Computed values

At the rSCAN level, ordered W0.5Mo0.5Si2 (Cmmm) (-1.5% (100) biaxial strain) shows a calculated band gap of 0.00 eV. At the GGA-PBEsol level, a sheet of SnPt2Se6 shows a calculated band gap of 1.00 eV. At the SCAN level, Al3P2N (Cmc21) shows a calculated band gap of 2.31 eV. According to HSE06, CuTlSe2 (I-42d) (-1.5% (110) biaxial strain) has a calculated band gap of 0.17 eV. According to LDA, ordered Ge1.5Si1.5N4 (C2) (sheared by +4.5% between the [010] and [001] axes) has a calculated band gap of 2.97 eV. According to LDA, GeSc2SeTe3 (Imm2) (remark: doubtful: the gap is so narrow that the bands may be crossed or inverted) has a calculated band gap of 0.02 eV. According to GGA-PBEsol, MgZnNF (P3m1) has a calculated band gap of 0.00 eV. At the HSEsol level, TiPdS4 (P2/m) (remark: doubtful: the step to a band edge, which was taken from another method's bands, may not hold here) shows a calculated band gap of 0.39 eV. At the PBE+rVV10L level, Ba2TaZrO6 (P4/mmm) (under 2.5 GPa pressure) shows a calculated band gap of 0.00 eV. According to PBE0@PBE, Sn3S2Se4 (C2/m) has a calculated band gap of 1.92 eV. According to GGA-PBE, SrAl2TiO6 (P4/mmm) (cell parameters taken from SrAl2ZrO6) has a calculated band gap of 0.41 eV. At the GGA-PBEsol level, TeMoO6 (Pmm2) shows a calculated band gap of 0.00 eV.